* amorphous In-Ga-Zn-O (In:Ga:Zn = 2:1:2), O atom (of a hydroxyl; neighbours Ga at 1.98 Å (which has 4 O), In at 2.24 Å (5 O), In at 2.31 Å (6 O); H at 1.031 Å; 1.03 Å from the defect) at interstitial H (charge +1; as a hydroxyl; nearest metals In at 2.6 Å, In at 2.7 Å, Ga at 2.7 Å, In at 2.8 Å and In at 3.0 Å), smeared by 1 eV, energy axis anchored to the peak position measured for ZnO: LAK with a full core hole on r2SCAN geometries (remark: such values missed their lab check; a learned potential made the glass) E_onset (O K-edge, σ = 0.25 Mb) 532.92 eV, intensity-weighted mean energy of the O K-edge absorption (528–548 eV) 539.93 eV, E_peak (O K-edge XAS, peak 1 of 2) 534.4 eV, energy position of oxygen K-edge XANES peak 2 of 2 540.2 eV
* amorphous gallium-zinc oxide (1:5 Ga:Zn), O atom (neighbours Ga at 1.80 Å (which has 4 O), Zn at 1.89 Å (4 O), Zn at 1.98 Å (4 O)), defect-free quenched configuration #3, spectral broadening 1 eV, measured ZnO peak used as the energy calibration standard: r2SCAN with a full core hole (remark: such values missed their lab check; a learned potential made the glass) E_onset (O K-edge, σ = 0.25 Mb) 532.09 eV, intensity-weighted mean energy of the O K-edge absorption (528–548 eV) 538.57 eV, E_peak (O K-edge XAS, peak 1 of 2) 536.5 eV, energy position of oxygen K-edge XANES peak 2 of 2 544.9 eV
* amorphous indium-gallium oxide (1:1 In:Ga), O atom (neighbours Ga at 1.87 Å (which has 4 O), Ga at 2.00 Å (5 O), In at 2.11 Å (4 O), In at 2.56 Å (5 O)), defect-free quenched configuration #5, spectral broadening 1 eV, measured ZnO peak used as the energy calibration standard: r2SCAN with a full core hole (remark: such values missed their lab check; a learned potential made the glass) E_onset (O K-edge, σ = 0.25 Mb) 531.70 eV, intensity-weighted mean energy of the O K-edge absorption (528–548 eV) 538.60 eV, E_peak (O K-edge XAS, peak 1 of 2) 534.3 eV, energy position of oxygen K-edge XANES peak 2 of 2 539.0 eV
* low-density non-crystalline InGaZnO4 (mass density 5.24 g/cm³), O atom (neighbours Zn at 1.93 Å (which has 4 O), Zn at 1.95 Å (4 O), In at 2.10 Å (5 O), Zn at 2.31 Å (4 O)), defect-free quenched configuration #8, spectral broadening 1 eV, measured ZnO peak used as the energy calibration standard: r2SCAN with half a core hole (remark: such values missed their lab check; a learned potential made the glass) E_onset (O K-edge, σ = 0.25 Mb) 531.70 eV, intensity-weighted mean energy of the O K-edge absorption (528–548 eV) 538.58 eV, E_peak (O K-edge XAS, peak 1 of 3) 534.4 eV, energy position of oxygen K-edge XANES peak 2 of 3 539.6 eV, oxygen K-edge NEXAFS peak position (3rd peak out of 3) 542.3 eV
* amorphous indium-gallium oxide (1:2 In:Ga), O atom (neighbours Ga at 1.86 Å (which has 4 O), Ga at 1.87 Å (3 O), In at 2.27 Å (6 O); 2.2 Å from the defect) at an O vacancy (charge 0; the missing O was bonded to 1 In and 2 Ga; nearest metals Ga at 1.2 Å, In at 2.2 Å, Ga at 2.6 Å, Ga at 2.8 Å and Ga at 3.5 Å), smeared by 1 eV, energy axis anchored to the peak position measured for ZnO: r2SCAN with half a core hole (remark: such values missed their lab check; a learned potential made the glass) E_onset (O K-edge, σ = 0.25 Mb) 531.91 eV, intensity-weighted mean energy of the O K-edge absorption (528–548 eV) 538.54 eV, E_peak (O K-edge XAS, peak 1 of 4) 533.4 eV, energy position of oxygen K-edge XANES peak 2 of 4 535.2 eV, oxygen K-edge NEXAFS peak position (3rd peak out of 4) 536.6 eV, O K-edge NEXAFS peak position (4th of 4) 539.7 eV
* amorphous In-Ga-Zn-O (In:Ga:Zn = 1:1:4), random O atom, without defects: r2SCAN with half a core hole (remark: such values missed their lab check; a learned potential made the glass) photon energy at which the O K-edge absorption cross-section rises to 0.25 Mb (mean of 48 sites, 1 eV broadening, calibrated on the experimental ZnO peak) 532.01 eV, lowest site-resolved O K-edge NEXAFS onset (48 sites, threshold of 0.25 Mb, spectra broadened by 1 eV and calibrated to the experimental peak of ZnO) 531.02 eV, O K-edge onset (σ = 0.25 Mb, 1 eV broadening, calibrated to expt. ZnO peak, max. of 48 sites) 533.16 eV, 1σ dispersion in the onset position of the oxygen K absorption edge over 48 sites 0.45 eV, site-averaged oxygen K-edge X-ray absorption onset for the 3 atoms bound to 2 gallium and 1 zinc (taken at 0.25 Mb after 1 eV broadening and calibration to the experimental peak of ZnO) 532.80 eV, site-averaged oxygen K-edge X-ray absorption onset for the 11 atoms bound to 1 gallium and 2 zinc (taken at 0.25 Mb after 1 eV broadening and calibration to the experimental peak of ZnO) 532.13 eV
* amorphous indium-zinc oxide (1:5 In:Zn), mean spectrum of 8 random O atoms, defect-free quenched configuration #3, spectral broadening 1 eV, measured ZnO peak used as the energy calibration standard: r2SCAN with half a core hole (remark: such values missed their lab check; a learned potential made the glass) E_onset (O K-edge, σ = 0.25 Mb) 531.73 eV, intensity-weighted mean energy of the O K-edge absorption (528–548 eV) 538.83 eV, E_peak (O K-edge XAS, peak 1 of 2) 533.9 eV, energy position of oxygen K-edge XANES peak 2 of 2 537.2 eV
* amorphous Ga-Zn oxide (Ga:Zn = 2:1), O atom (neighbours Ga at 1.85 Å (which has 4 O), Ga at 1.86 Å (4 O), Zn at 1.99 Å (4 O)), defect-free, quenched sample 8, 1 eV broadening, energy scale calibrated to ZnO's measured peak: r2SCAN with half a core hole (remark: such values missed their lab check; a learned potential made the glass) E_onset (O K-edge, σ = 0.25 Mb) 532.64 eV, intensity-weighted mean energy of the O K-edge absorption (528–548 eV) 539.03 eV, E_peak (O K-edge XAS, peak 1 of 2) 535.1 eV, energy position of oxygen K-edge XANES peak 2 of 2 540.1 eV
* amorphous indium-gallium oxide (2:1 In:Ga), O atom (neighbours In at 2.12 Å (which has 5 O), In at 2.13 Å (5 O), Ga at 2.20 Å (5 O), In at 2.38 Å (6 O); 2.22 Å from the defect) at an O vacancy (charge +2; the missing O was bonded to 4 In; nearest metals In at 2.2 Å, In at 2.3 Å, In at 2.3 Å, In at 2.5 Å and In at 3.6 Å), smeared by 1 eV, energy axis anchored to the peak position measured for ZnO: LAK with a full core hole on r2SCAN geometries (remark: such values missed their lab check; a learned potential made the glass) E_onset (O K-edge, σ = 0.25 Mb) 531.28 eV, intensity-weighted mean energy of the O K-edge absorption (528–548 eV) 538.04 eV, E_peak (O K-edge XAS, peak 1 of 4) 532.8 eV, energy position of oxygen K-edge XANES peak 2 of 4 534.4 eV, oxygen K-edge NEXAFS peak position (3rd peak out of 4) 538.3 eV, O K-edge NEXAFS peak position (4th of 4) 544.2 eV
* amorphous In-Ga-Zn-O (In:Ga:Zn = 3:1:2), mean spectrum of 8 random O atoms, defect-free quenched configuration #5, spectral broadening 1 eV, measured ZnO peak used as the energy calibration standard: LAK with a full core hole on r2SCAN geometries (remark: such values missed their lab check; a learned potential made the glass) E_onset (O K-edge, σ = 0.25 Mb) 531.63 eV, intensity-weighted mean energy of the O K-edge absorption (528–548 eV) 538.46 eV, O K-edge absorption peak energy (single peak) 534.5 eV
* amorphous In-Ga-Zn oxide (In:Ga:Zn = 1:4:1), O atom (neighbours Ga at 1.83 Å (which has 4 O), Ga at 1.83 Å (4 O), Zn at 1.90 Å (4 O)), defect-free, quenched sample 1, 1 eV broadening, energy scale calibrated to ZnO's measured peak: r2SCAN with half a core hole (remark: such values missed their lab check; a learned potential made the glass) E_onset (O K-edge, σ = 0.25 Mb) 533.45 eV, intensity-weighted mean energy of the O K-edge absorption (528–548 eV) 539.19 eV, E_peak (O K-edge XAS, peak 1 of 3) 535.7 eV, energy position of oxygen K-edge XANES peak 2 of 3 537.7 eV, oxygen K-edge NEXAFS peak position (3rd peak out of 3) 543.8 eV
* amorphous In-Ga-Zn oxide (In:Ga:Zn = 4:2:3), O atom (of a hydroxyl; neighbours Zn at 1.97 Å (which has 4 O), In at 2.11 Å (5 O); H at 0.967 Å; 0.97 Å from the defect) at interstitial H (charge +1; as a hydroxyl; nearest metals Zn at 2.5 Å, In at 2.6 Å, Ga at 2.6 Å, In at 3.3 Å and Ga at 3.4 Å), 1 eV broadening, energy scale calibrated to ZnO's measured peak: r2SCAN with a full core hole (remark: such values missed their lab check; a learned potential made the glass; includes a lasting rearrangement of the glass) E_onset (O K-edge, σ = 0.25 Mb) 533.30 eV, intensity-weighted mean energy of the O K-edge absorption (528–548 eV) 539.23 eV, E_peak (O K-edge XAS, peak 1 of 2) 536.2 eV, energy position of oxygen K-edge XANES peak 2 of 2 542.5 eV